Be_{Co} in cobalt disilicide (Fm-3m) was studied in PBEsol on r2SCAN geometries (remark: not checked against measurements), where its defect formation energy of dissolved Be, chemical potentials fixed by bulk Be and bulk Co equals 1.51 eV.

Within PBE0-D3(BJ) on r2SCAN+rVV10 geometries, one Ar atom in amorphous LaAlO3 (at one cell's lowest site, centred 2.37 Å from the nearest atom of the undisturbed glass, closest contact Ar to O 2.74 Å) (remark: not checked against measurements; a learned potential made the glass) is found to have an E_sol (vs. free gas, < 0 if bound) of 0.53 eV.